Simulation summary

AcNpO₄(OH)₂ (space group P-1, no. 2) by r2SCAN -> ΔE(VB1–VB2) 0.15 eV
Ga₄Se₃ (space group Pnnm, no. 58) by r2SCAN -> ΔE(VB1–VB2) 0.15 eV
RaSr₂OsO₆(O₂) (space group P2/m, no. 10) by r2SCAN -> ΔE(VB1–VB2) 0.05 eV
Zr2Ni2GaSb (space group I-42d) by r2SCAN -> ΔE(VB1–VB2) 0.00 eV